With PET-OMat-S (machine-learned potential), we obtain for the (1 0 0) surface plane of tantalum platinum silicide TaPtSi2 (Pmn21, no. 31) (3.5 Å film) a specific surface energy of 1.42 J/m2.